Within scalar-relativistic r²SCAN, a free pair of neutral oxygen and antimony atoms (lowest electronic state found, relative to the separate atoms) (remark: not checked against measurements) is found to have an interaction energy at a separation of 1.1 Å of 39.75 eV, an interaction energy at a separation of 1.2 Å of 21.51 eV, an interaction energy at a separation of 1.3 Å of 10.12 eV, an interaction energy at a separation of 1.4 Å of 3.249 eV, an interaction energy at a separation of 1.5 Å of -0.732 eV and an interaction energy at a separation of 1.6 Å of -2.885 eV.
Within scalar-relativistic LDA, a free pair of neutral beryllium and chromium atoms (lowest electronic state found, relative to the separate atoms) (remark: not checked against measurements) is found to have an interaction energy at a separation of 0.07 Å of 12032.3 eV, an interaction energy at a separation of 0.1 Å of 7088.0 eV, an interaction energy at a separation of 0.125 Å of 4980.5 eV, an interaction energy at a separation of 0.15 Å of 3675.8 eV, an interaction energy at a separation of 0.2 Å of 2172.0 eV and an interaction energy at a separation of 0.25 Å of 1362.0 eV.
a free pair of neutral nitrogen and indium atoms (lowest electronic state found, relative to the separate atoms) was studied in scalar-relativistic ωB97M-V (remark: not checked against measurements), where its interaction energy at a separation of 0.45 Å equals 965.8 eV, its interaction energy at a separation of 0.5 Å equals 715.2 eV, its interaction energy at a separation of 0.6 Å equals 396.5 eV, its interaction energy at a separation of 0.7 Å equals 227.9 eV, its interaction energy at a separation of 0.8 Å equals 136.4 eV and its interaction energy at a separation of 0.9 Å equals 84.00 eV.
a free pair of neutral cadmium and bismuth atoms (lowest electronic state found, relative to the separate atoms) was studied in scalar-relativistic ωB97M-V (remark: not checked against measurements), where its interaction energy at a separation of 0.4 Å equals 8717.9 eV, its interaction energy at a separation of 0.45 Å equals 6113.4 eV, its interaction energy at a separation of 0.5 Å equals 4439.2 eV, its interaction energy at a separation of 0.6 Å equals 2509.1 eV, its interaction energy at a separation of 0.7 Å equals 1460.2 eV and its interaction energy at a separation of 0.8 Å equals 875.5 eV.
a free pair of neutral xenon and hafnium atoms (lowest electronic state found, relative to the separate atoms) was studied in scalar-relativistic Hartree-Fock (remark: not checked against measurements; lacks spin-orbit coupling, which matters here), where its interaction energy at a separation of 2 Å equals 10.17 eV, its interaction energy at a separation of 2.2 Å equals 5.557 eV, its interaction energy at a separation of 2.4 Å equals 3.143 eV, its interaction energy at a separation of 2.6 Å equals 1.887 eV, its interaction energy at a separation of 2.8 Å equals 1.215 eV and its interaction energy at a separation of 3 Å equals 0.829 eV.
a free pair of neutral cadmium and tellurium atoms (lowest electronic state found, relative to the separate atoms) was studied in scalar-relativistic Hartree-Fock (remark: not checked against measurements), where its interaction energy at a separation of 0.8 Å equals 716.0 eV, its interaction energy at a separation of 0.9 Å equals 459.9 eV, its interaction energy at a separation of 1 Å equals 294.4 eV, its interaction energy at a separation of 1.1 Å equals 187.2 eV, its interaction energy at a separation of 1.2 Å equals 119.9 eV and its interaction energy at a separation of 1.3 Å equals 77.78 eV.
a free pair of neutral neon and iridium atoms (lowest electronic state found, relative to the separate atoms) was studied in scalar-relativistic PBE0 (remark: not checked against measurements), where its interaction energy at a separation of 0.25 Å equals 7366.8 eV, its interaction energy at a separation of 0.3 Å equals 4712.1 eV, its interaction energy at a separation of 0.35 Å equals 3145.2 eV, its interaction energy at a separation of 0.4 Å equals 2186.6 eV, its interaction energy at a separation of 0.45 Å equals 1564.7 eV and its interaction energy at a separation of 0.5 Å equals 1137.4 eV.
a free pair of neutral iodine and mercury atoms (lowest electronic state found, relative to the separate atoms) was studied in scalar-relativistic CCSD(T) (remark: not checked against measurements), where its interaction energy at a separation of 1 Å equals 367.9 eV, its interaction energy at a separation of 1.1 Å equals 235.3 eV, its interaction energy at a separation of 1.2 Å equals 151.9 eV, its interaction energy at a separation of 1.3 Å equals 99.01 eV, its interaction energy at a separation of 1.4 Å equals 65.13 eV and its interaction energy at a separation of 1.5 Å equals 43.08 eV.
Within scalar-relativistic LDA, a free pair of neutral sulfur and hafnium atoms (lowest electronic state found, relative to the separate atoms) (remark: not checked against measurements; lacks spin-orbit coupling, which matters here) is found to have an interaction energy at a separation of 0.9 Å of 192.2 eV, an interaction energy at a separation of 1 Å of 119.6 eV, an interaction energy at a separation of 1.1 Å of 74.65 eV, an interaction energy at a separation of 1.2 Å of 47.42 eV, an interaction energy at a separation of 1.3 Å of 29.40 eV and an interaction energy at a separation of 1.4 Å of 16.37 eV.
a free pair of neutral krypton and tungsten atoms (lowest electronic state found, relative to the separate atoms) was studied in scalar-relativistic ωB97M-V (remark: not checked against measurements), where its interaction energy at a separation of 0.35 Å equals 9071.4 eV, its interaction energy at a separation of 0.4 Å equals 6210.7 eV, its interaction energy at a separation of 0.45 Å equals 4384.3 eV, its interaction energy at a separation of 0.5 Å equals 3138.7 eV, its interaction energy at a separation of 0.6 Å equals 1643.7 eV and its interaction energy at a separation of 0.7 Å equals 926.0 eV.
a free pair of neutral scandium and silver atoms (lowest electronic state found, relative to the separate atoms) was studied in scalar-relativistic Hartree-Fock (remark: not checked against measurements), where its interaction energy at a separation of 1.2 Å equals 56.33 eV, its interaction energy at a separation of 1.3 Å equals 38.26 eV, its interaction energy at a separation of 1.4 Å equals 26.00 eV, its interaction energy at a separation of 1.5 Å equals 17.79 eV, its interaction energy at a separation of 1.6 Å equals 12.31 eV and its interaction energy at a separation of 1.8 Å equals 6.024 eV.
a homonuclear pair of neutral magnesium atoms in isolation (lowest electronic state found, relative to the separate atoms) was studied in scalar-relativistic ωB97M-V (remark: not checked against measurements), where its interaction energy at a separation of 0.35 Å equals 972.5 eV, its interaction energy at a separation of 0.4 Å equals 698.2 eV, its interaction energy at a separation of 0.45 Å equals 521.2 eV, its interaction energy at a separation of 0.5 Å equals 404.5 eV, its interaction energy at a separation of 0.6 Å equals 267.7 eV and its interaction energy at a separation of 0.7 Å equals 163.2 eV.
Within scalar-relativistic CCSD(T), an isolated pair of neutral Si and Co atoms (lowest electronic state found, relative to the separate atoms) (remark: not checked against measurements) is found to have an interaction energy at a separation of 0.2 Å of 7238.3 eV, an interaction energy at a separation of 0.25 Å of 4614.1 eV, an interaction energy at a separation of 0.3 Å of 3012.8 eV, an interaction energy at a separation of 0.35 Å of 2035.9 eV, an interaction energy at a separation of 0.4 Å of 1424.9 eV and an interaction energy at a separation of 0.45 Å of 1023.6 eV.
a free pair of neutral phosphorus and krypton atoms (lowest electronic state found, relative to the separate atoms) was studied in scalar-relativistic r²SCAN (remark: not checked against measurements), where its interaction energy at a separation of 3 Å equals 0.238 eV, its interaction energy at a separation of 3.25 Å equals 0.096 eV and its interaction energy at a separation of 3.5 Å equals 0.032 eV.
Within scalar-relativistic CCSD(T), a free pair of neutral fluorine and rubidium atoms (lowest electronic state found, relative to the separate atoms) (remark: not checked against measurements) is found to have an interaction energy at a separation of 1 Å of 50.06 eV, an interaction energy at a separation of 1.1 Å of 30.88 eV, an interaction energy at a separation of 1.2 Å of 19.27 eV, an interaction energy at a separation of 1.3 Å of 11.76 eV, an interaction energy at a separation of 1.4 Å of 6.545 eV and an interaction energy at a separation of 1.5 Å of 2.780 eV.
Within scalar-relativistic PBE0, a free pair of neutral nitrogen and lanthanum atoms (lowest electronic state found, relative to the separate atoms) (remark: not checked against measurements) is found to have an interaction energy at a separation of 1.1 Å of 30.91 eV, an interaction energy at a separation of 1.2 Å of 14.60 eV, an interaction energy at a separation of 1.3 Å of 4.943 eV, an interaction energy at a separation of 1.4 Å of -0.639 eV and an interaction energy at a separation of 1.5 Å of -3.742 eV.
Within scalar-relativistic ωB97M-V, a free pair of neutral manganese and tellurium atoms (lowest electronic state found, relative to the separate atoms) (remark: not checked against measurements) is found to have an interaction energy at a separation of 0.3 Å of 8213.1 eV, an interaction energy at a separation of 0.35 Å of 5550.0 eV, an interaction energy at a separation of 0.4 Å of 3893.6 eV, an interaction energy at a separation of 0.45 Å of 2817.2 eV, an interaction energy at a separation of 0.5 Å of 2048.4 eV and an interaction energy at a separation of 0.6 Å of 1101.0 eV.
a free pair of neutral osmium and lead atoms (lowest electronic state found, relative to the separate atoms) was studied in scalar-relativistic Hartree-Fock (remark: not checked against measurements), where its interaction energy at a separation of 1 Å equals 368.5 eV and its interaction energy at a separation of 1.1 Å equals 238.2 eV.
Within scalar-relativistic LDA, a free pair of neutral nickel and tantalum atoms (lowest electronic state found, relative to the separate atoms) (remark: not checked against measurements) is found to have an interaction energy at a separation of 0.8 Å of 387.4 eV and an interaction energy at a separation of 0.9 Å of 221.4 eV.
Within scalar-relativistic ωB97M-V, a free pair of neutral sulfur and rubidium atoms (lowest electronic state found, relative to the separate atoms) (remark: not checked against measurements) is found to have an interaction energy at a separation of 0.2 Å of 10949.7 eV, an interaction energy at a separation of 0.25 Å of 6718.9 eV, an interaction energy at a separation of 0.3 Å of 4374.9 eV, an interaction energy at a separation of 0.35 Å of 3011.7 eV, an interaction energy at a separation of 0.4 Å of 2172.7 eV and an interaction energy at a separation of 0.45 Å of 1603.6 eV.
an isolated pair of neutral Be and B atoms (lowest electronic state found, relative to the separate atoms) was studied in scalar-relativistic ωB97M-V (remark: not checked against measurements), where its interaction energy at a separation of 1.2 Å equals 4.022 eV, its interaction energy at a separation of 1.3 Å equals 1.978 eV, its interaction energy at a separation of 1.4 Å equals 0.709 eV and its interaction energy at a separation of 1.5 Å equals -0.009 eV.
Within scalar-relativistic r²SCAN, a free pair of neutral aluminum and yttrium atoms (lowest electronic state found, relative to the separate atoms) (remark: not checked against measurements) is found to have an interaction energy at a separation of 1.8 Å of 4.362 eV, an interaction energy at a separation of 2 Å of 1.578 eV, an interaction energy at a separation of 2.2 Å of -0.052 eV and an interaction energy at a separation of 2.4 Å of -1.059 eV.
Within scalar-relativistic Hartree-Fock, a free pair of neutral carbon and zirconium atoms (lowest electronic state found, relative to the separate atoms) (remark: not checked against measurements) is found to have an interaction energy at a separation of 0.4 Å of 986.0 eV, an interaction energy at a separation of 0.45 Å of 714.4 eV, an interaction energy at a separation of 0.5 Å of 531.1 eV, an interaction energy at a separation of 0.6 Å of 310.2 eV, an interaction energy at a separation of 0.7 Å of 185.7 eV and an interaction energy at a separation of 0.8 Å of 110.1 eV.
an isolated pair of neutral Fe and Hf atoms (lowest electronic state found, relative to the separate atoms) was studied in scalar-relativistic MP2 (remark: not checked against measurements), where its interaction energy at a separation of 0.3 Å equals 10262.1 eV, its interaction energy at a separation of 0.35 Å equals 6806.9 eV, its interaction energy at a separation of 0.4 Å equals 4595.2 eV, its interaction energy at a separation of 0.8 Å equals 361.2 eV and its interaction energy at a separation of 0.9 Å equals 201.7 eV.